DFT results

According to transition-state theory on rev-vdW-DF2//r²SCAN+rVV10, the reaction F* + HfCl4 → Cl* + HfFCl3 on a-Si3N4 with 4.3 F/nm² and 4.3 NH/nm² (1.16 nm² periodic slab, gas held at 10 Pa) (remark: this method missed its lab check on sticking probabilities; its edge-sharing tetrahedra may be unusually reactive; one patch of a glass that a learned potential made; the slab has a lower form) has a common logarithm of the forward reaction rate coefficient (per second, from the adsorbed state) at 250 °C of 1.7.
According to transition-state theory on HSE06-D3(BJ)//r²SCAN+rVV10, the reaction Ru(EtCp)* + H2 → RuH(EtCp)* + H* (with that H on an atom that held the fragment) on amorphous HfO2 slab with a surface OH density of 6.7 nm⁻² after a single ligand exchange between Ru(EtCp)2 and O-H* giving O-Ru(EtCp)* and HEtCp (1.19 nm² periodic slab, gas held at 10 Pa) (remark: not checked against measurements; one patch of a glass that a learned potential made; the adsorbed molecule has a nearly broken bond; the reference surface relaxed to a lower form; with estimated vibrations) has a common logarithm of the forward reaction rate coefficient (per second, from the adsorbed state) at 250 °C of 6.7.
At the transition-state theory on rev-vdW-DF2//r²SCAN+rVV10 level, the reaction AcOH → OAc* + H* (by O-H scission, opening one of the surface's Si-O bonds; AcOH = acetic acid) on amorphous SiO2 with 4.1 OH/nm² (1.45 nm² periodic slab, gas held at 10 Pa) (remark: this method missed its lab check on sticking probabilities; a lower path may exist; one patch of a glass that a learned potential made; the slab has a lower form; with estimated vibrations) shows a common logarithm of the forward reaction rate coefficient (per second, from the adsorbed state) at 250 °C of -1.5.
At the transition-state theory on rev-vdW-DF2//r²SCAN+rVV10 level, the reaction Ru(acac)2(CO)2 → Ru(acac)(CO)2* + acac* (Ru(acac)2(CO)2 = bis(acetylacetonato)dicarbonylruthenium) at a full inhibitor layer of (dimethylamino)trimethylsilane (bound by SiMe3(NMe2) → SiC5H14N* + ½ H2; 1.9 per nm²) on bare ruthenium(0001) (1.57 nm² periodic slab, gas held at 10 Pa) (remark: not checked against measurements; from a constrained structure, not a true saddle; the inhibitors move aside, over an unknown barrier; with estimated vibrations) shows a common logarithm of the forward reaction rate coefficient (per second, from the adsorbed state) at 250 °C of 2.2.